Computed values

## 1,2,4-triazole adsorbed on bare W(110), associative (non-dissociative) adsorption at 0.88 nm⁻²
rev-vdW-DF2 results
shortest bond from adsorbate N to surface W: 2.12 Å